Simulation summary

When arsenic replacing silicon in tetragonal Co2Si2Th [I4/mmm] (1 in every 10 substituted) is calculated with DFT-PBEsol, the lattice parameter a is 4.000 Å, the unit-cell edge length c is 9.578 Å, the average nearest-neighbor distance at the 5-coordinate dopant site is 2.396 Å and the volume change per atom is 0.539 %.